- gamma titanium aluminide, substitutional Sc impurity at the Al site (ScAl), 1 in 16: AM05 DOS within ~0.4 eV of E_F 0.965 states/eV per atom
- GaB₄P₅ (No. 160), neutral interstitial Ga (Gaᵢ), 40-atom cell: DFT (LDA) (remark: doubtful: the average over energy may be far from the value at the Fermi level itself, and can even change the other way) DOS within ~0.4 eV of E_F 0.081 states/eV per atom
- Y₆Si₂PTe₃ (No. 12), neutral C at an interstitial site (Cᵢ), 36-atom cell: DFT (PBEsol) DOS within ~0.4 eV of E_F 0.274 states/eV per atom
- L12 VPd₃, substitutional Bi impurity at the vanadium site (Bi_V), 1 in 8: DFT (r2SCAN) (remark: not the ground state) DOS within ~0.4 eV of E_F 0.828 states/eV per atom, DOS spin polarization near E_F 52.98 %, net magnetic moment of the simulation cell (spin only) 11.34 μ_B, highest spin moment of any atom 1.914 μ_B
- quadruple perovskite AgCu₃V₄O₁₂, neutral missing O atom (Va_O), 40-atom cell: DFT (PBEsol) DOS within ~0.4 eV of E_F 0.361 states/eV per atom, DOS spin polarization near E_F 22.29 %, net magnetic moment of the simulation cell (spin only) 1.739 μ_B, highest spin moment of any atom 0.391 μ_B
- TiNbWAl₅ (No. 123), substitutional Ta impurity at the W site (TaW), 1 in 4: hybrid DFT (HSE06) DOS within ~0.4 eV of E_F 0.354 states/eV per atom
- La₅Ge₂Te (No. 69), substitutional Al impurity at the Ge site (AlGe) (site 2 of 2), 1 in 8: DFT (r2SCAN) DOS within ~0.4 eV of E_F 1.061 states/eV per atom
- TiW₂ (No. 227), substitutional Zr impurity at the Ti site (ZrTi), 1 in 8: DFT (LDA) DOS within ~0.4 eV of E_F 0.549 states/eV per atom
- Zr4C2SiSn (P-6m2): r2SCAN+rVV10 DOS within ~0.4 eV of E_F 0.354 states/eV per atom
- NbW₃Co₂Ni₂Ge₄ (No. 6): r2SCAN+rVV10 DOS within ~0.4 eV of E_F 0.599 states/eV per atom, energy of mixing ΔE_mix (reference states: NbW₃Ni₄Ge₄ and NbW₃Co₄Ge₄, both in space group Pm) 11.58 meV atom⁻¹
- SnGeTe₃ (No. 162): hybrid DFT (HSE06) DOS within ~0.4 eV of E_F 0.291 states/eV per atom
- BaMg₇Al₅ (No. 8), neutral missing Mg atom (VMg) (next to 6 Al, 1 Ba and 7 Mg), 26-atom cell: sX-LDA DOS within ~0.4 eV of E_F 0.401 states/eV per atom
- NbFeB₄ (No. 191), neutral missing Nb atom (VNb), 24-atom cell: r2SCAN+rVV10 DOS within ~0.4 eV of E_F 0.474 states/eV per atom
- Ge₅Sb₃ (No. 221): MN15-L (remark: doubtful) DOS within ~0.4 eV of E_F 0.472 states/eV per atom
- Au₇In₆Sb₂ (No. 164): DFT (PBEsol) DOS within ~0.4 eV of E_F 0.366 states/eV per atom
- AuNi₅Te₈ (No. 119), neutral missing Te atom (VTe) (next to 4 Ni), 28-atom cell: DFT (PBEsol) DOS within ~0.4 eV of E_F 0.577 states/eV per atom
- Zr₆CoSn₂ (No. 189), neutral Zr antisite on the Sn site (ZrSn), 27-atom cell: DFT (PBEsol) DOS within ~0.4 eV of E_F 1.026 states/eV per atom
- Co₇Al (No. 225): hybrid DFT (HSE06) (remark: doubtful: the cells may be in different spin or electronic states, so their differences needn't come from the stated change) DOS within ~0.4 eV of E_F 0.360 states/eV per atom, DOS spin polarization near E_F -33.74 %, highest spin moment of any atom 1.718 μ_B
- Pd5AuCu8 (Amm2): DFT (LDA) DOS within ~0.4 eV of E_F 0.417 states/eV per atom
- Ti4N (Cmmm), neutral Ti vacancy (15-fold site), 30-atom cell: DFT (PBEsol) DOS within ~0.4 eV of E_F 1.055 states/eV per atom
- MgMoF6 (R-3), neutral Mg vacancy, 32-atom cell: DFT (r2SCAN) (remark: doubtful: it relaxed to a cell whose proportions differ from the given one's by over 8%) DOS within ~0.4 eV of E_F 0.259 states/eV per atom, DOS spin polarization near E_F 99.74 %, net magnetic moment of the simulation cell (spin only) 6 μ_B, highest spin moment of any atom 1.302 μ_B
- Fe₆Co₃Pt₂Ni (No. 99), substitutional Cu impurity at the Co site (CuCo) (14-fold site), 16.7% Cu: TM DOS within ~0.4 eV of E_F 0.766 states/eV per atom, DOS spin polarization near E_F -56.96 %, net magnetic moment of the simulation cell (spin only) 44.97 μ_B, highest spin moment of any atom 2.956 μ_B
- Ba₂AuSb (No. 123), substitutional Sr impurity at the Ba site (SrBa), 12.5% Sr: DFT (PBEsol) DOS within ~0.4 eV of E_F 0.394 states/eV per atom
- Zr₂AlSi₂ (No. 2), substitutional Zn impurity at the Al site (ZnAl), 1 in 6: DFT (r2SCAN) DOS within ~0.4 eV of E_F 0.390 states/eV per atom
- D022 TaAl3 (I4/mmm): DFT (LDA) DOS within ~0.4 eV of E_F 0.188 states/eV per atom
- Ca₃AuSn₃Ge₂ (No. 157): DFT (PBEsol) DOS within ~0.4 eV of E_F 0.403 states/eV per atom
- Ca₂ScAg₃ (No. 123): DFT (PBEsol) DOS within ~0.4 eV of E_F 0.729 states/eV per atom, G_Hill 21.64 GPa, Young's modulus E in the Hill approximation 57.24 GPa, C11 72.38 GPa, C12 47.03 GPa, C13 41.47 GPa
- Ca₃Au₉Sn₂ (No. 12), neutral He at an interstitial site (Heᵢ), 28-atom cell: r2SCAN+SOC DOS within ~0.4 eV of E_F 0.338 states/eV per atom
- Zr₂PdGe₂ (No. 12), neutral missing Zr atom (VZr) (15-fold site), 30-atom cell: DFT (r2SCAN) DOS within ~0.4 eV of E_F 0.480 states/eV per atom
- Ti₂VSi₂Ge (No. 65), neutral vanadium antisite on the Ge site, 36-atom cell: hybrid DFT (HSE06) DOS within ~0.4 eV of E_F 0.489 states/eV per atom
- V₃Ag₂SbS₆ (No. 157), substitutional Cl impurity at the S site (Cl_S) (3-fold site), 1 in 18: DFT (LDA) DOS within ~0.4 eV of E_F 0.522 states/eV per atom
- Pd3Pb2Te2 (Pmmn), neutral Pd vacancy (10-fold site), 28-atom cell: HSEsol DOS within ~0.4 eV of E_F 0.250 states/eV per atom